DFT results

## Mo1 Ta1 W1 (space group Fmm2), (010)-oriented surface, film thickness 4.6 Å
PET-OMat-S (machine-learned potential) results
specific surface energy: 2.7 J/m^2

## Heusler TiNi2Al, (110)-oriented surface, film thickness 4.2 Å
PBE results
specific surface energy: 1.8 J/m^2

## Mo1 N2 Ta1 (space group P-3m1), (10-10)-oriented surface, film thickness 5.0 Å
PET-MAD-S 1.6 (machine-learned potential) results
specific surface energy: 2.0 J/m^2

## In5P2Sb3 (space group Imm2), (100) surface, 8.9 Å film
r2SCAN results
specific surface energy: 0.5 J/m^2

## Ag2 C1 O3 (space group P21/m), (001)-oriented surface, film thickness 5.0 Å
PET-OMat-S+D3(BJ) (machine-learned potential) results
specific surface energy: 0.6 J/m^2

## In1 Li1 O1 (space group P4/mmm), (110)-oriented surface, film thickness 6.4 Å
PBE results
specific surface energy: 0.4 J/m^2

## C1 Ge1 Si2 (space group R3m), (11-20)-oriented surface, film thickness 10.1 Å
PBEsol results
remark: doubtful: the cells may differ in a second way, such as a distortion that only some of them made, so their differences needn't come from the stated change
specific surface energy: 0.6 J/m^2

## β-Ge3N4 (space group P63/m), (0001) surface, 6.2 Å film
PBEsol results
specific surface energy: 2.1 J/m^2

## Nb2AsP (space group Pc), (010) surface, 9.6 Å film
SevenNet-0 (machine-learned potential) results
specific surface energy: 1.4 J/m^2

## Co1 Fe2 (space group Fmmm), (100)-oriented surface, film thickness 5.6 Å
LDA results
remark: doubtful: it includes the strain energy of another functional's geometry
specific surface energy: 3.5 J/m^2

## LaSi2TaO8 (space group I-4m2), (100) surface, 3.4 Å film
PBEsol results
specific surface energy: 0.9 J/m^2

## As3 Ga1 In2 (space group Cc), (010)-oriented surface, film thickness 19.0 Å
PBE results
remark: doubtful: it includes the strain energy of another functional's geometry
specific surface energy: 0.5 J/m^2

## Al1 B1 N1 Sb1 (space group P3m1), (11-20)-oriented surface, film thickness 5.1 Å
PBEsol results
specific surface energy: 0.6 J/m^2

## Al3 Li1 (space group I4/mmm), (100)-oriented surface, film thickness 8.1 Å
PET-MAD-S 1.6 (machine-learned potential) results
specific surface energy: 1.0 J/m^2

## Ga2 Li3 (space group R-3m), (0001)-oriented surface, film thickness 13.8 Å
PBE results
remark: doubtful: it includes the strain energy of another functional's geometry
specific surface energy: 1.7 J/m^2

## Pb2SSe (space group R-3m), (11-20) surface, 8.5 Å film
LAK results
remark: doubtful: it includes the strain energy of another functional's geometry
specific surface energy: 0.2 J/m^2

## B2 MgSc, (110)-oriented surface, film thickness 10.1 Å
MACE-MPA-0 (machine-learned potential) results
specific surface energy: 1.0 J/m^2

## In1 N6 Sc5 (space group C2/m), (100)-oriented surface, film thickness 14.3 Å
PBE results
remark: doubtful: it includes the strain energy of another functional's geometry
specific surface energy: 2.8 J/m^2

## Co3Fe (space group Pm-3m), (111) surface, 4.0 Å film
PET-OMat-S (machine-learned potential) results
specific surface energy: 2.1 J/m^2

## C3 Nb1 Ta2 (space group P-3m1), (10-10)-oriented surface, film thickness 10.9 Å
r2SCAN results
remark: doubtful: it includes the strain energy of another functional's geometry
specific surface energy: 3.4 J/m^2

## B27 TiSi, (010)-oriented surface, film thickness 7.2 Å
PBE results
remark: doubtful: it includes the strain energy of another functional's geometry
specific surface energy: 1.9 J/m^2

## Au1 Mg3 (space group P63/mmc), (0001)-oriented surface, film thickness 12.9 Å
PET-OMAD-S (machine-learned potential) results
specific surface energy: 0.9 J/m^2

## Au1 La2 Pt1 (space group Amm2), (010)-oriented surface, film thickness 7.9 Å
PBEsol results
specific surface energy: 1.1 J/m^2

## Al1 Ti3 (space group P63/mmc), (0001)-oriented surface, film thickness 11.5 Å
EAM (force field) results
specific surface energy: 1.2 J/m^2